Calculated properties

DFT (r2SCAN) predicts that tetragonal B2CrNb2 (No. 127) has a saturation magnetization of 0.033 T and a DOS spin polarization at EF of -35 %.

DFT (r2SCAN) predicts that orthorhombic Ge6Mn6Zr (No. 71) has a saturation magnetization of 0.86 T and a DOS spin polarization at EF of -7 %.

r²SCAN+U gives tetragonal K2NiO10P2W (No. 92) a saturation magnetization of 0.10 T.

r²SCAN+U gives monoclinic Cl6PuTl2 (No. 12) a saturation magnetization of 0.17 T.

DFT (r2SCAN) predicts that tetragonal AlRu3Ta2 (No. 123) has a saturation magnetization of 0.045 T and a DOS spin polarization at EF of 50 %.

DFT (r2SCAN) predicts that monoclinic BrEu2O2 (No. 12) has a saturation magnetization of 1.46 T and a DOS spin polarization at EF of 100 %.

r²SCAN+U gives tetragonal CoCu2F9K3 (No. 123) a saturation magnetization of 0.059 T and a DOS spin polarization at EF of 100 %.

r²SCAN+U predicts that Co3Cr3Sb2O16 (P1) has a saturation magnetization of 0.32 T.

r²SCAN+rVV10 predicts that monoclinic CrK2NpSe4 (No. 10) has a saturation magnetization of 0.38 T and a DOS spin polarization at EF of 100 %.

DFT (r2SCAN) gives monoclinic FePW (No. 11) a saturation magnetization of 0.023 T and a DOS spin polarization at EF of 12 %.

DFT (r2SCAN) predicts that orthorhombic Co4Pd9Ti11 (No. 65) has a saturation magnetization of 0.075 T and a DOS spin polarization at EF of 6 %.

As measured, Co7La2 (P63/mmc) has a saturation moment per atom of 0.733 μB. DFT (r2SCAN) predicts that Ce2Ni7-type Co7La2 has a saturation magnetization of 0.81 T and a DOS spin polarization at EF of -67 %.

r²SCAN+U gives cubic Ba2CoNpO6 (No. 225) a saturation magnetization of 0.32 T.

DFT (r2SCAN) predicts that tetragonal NPtTiZr2 (No. 123) has a saturation magnetization of 0.11 T and a DOS spin polarization at EF of -2 %.

DFT (r2SCAN) predicts that A15 niobium-germanium has a saturation magnetization of 0.087 T and a DOS spin polarization at EF of -9 %.

r²SCAN+rVV10 predicts that Na2CrSbTe4 (P2/m) has a saturation magnetization of 0.15 T.

DFT (r2SCAN) gives tetragonal Ba4In3Mg (No. 123) a saturation magnetization of 0.014 T and a DOS spin polarization at EF of -24 %.

r²SCAN+rVV10 gives orthorhombic Ba4InO (No. 63) a saturation magnetization of 0.056 T and a DOS spin polarization at EF of 66 %.

r²SCAN+U predicts that triclinic CuLa2O6Rh (No. 2) has a saturation magnetization of 0.19 T and a DOS spin polarization at EF of -100 %.

DFT (r2SCAN) predicts that triclinic Ba13Ca2 (No. 2) has a saturation magnetization of 0.006 T and a DOS spin polarization at EF of 7 %.

DFT (r2SCAN) predicts that rhombohedral N2PuSr (No. 166) has a saturation magnetization of 0.71 T.

r²SCAN+U gives rhombohedral BiFeMnO6Sr (No. 146) a saturation magnetization of 0.80 T.

DFT (r2SCAN) gives KPt3O6 (Cmmm) a saturation magnetization of 0.060 T and a DOS spin polarization at EF of -44 %.

r²SCAN+rVV10 gives C14H12CoN2O10 (P-1) a saturation magnetization of 0.099 T.